Simulation summary

formula  case  method  remark  SAM thickness (uncoated surface's top atom to molecules' top atom, H atoms excluded) [Å]
clean wurtzite ZnO(10-10)  ordered monolayer of the sulfonic acid C18H38O3S (R-SO3H → RSO3* + H*, R = octadecyl, H* on a surface anion), areal density 2.39 nm⁻², 2-molecule supercell  rev-vdW-DF2  this kind of calculation missed its lab check  12.9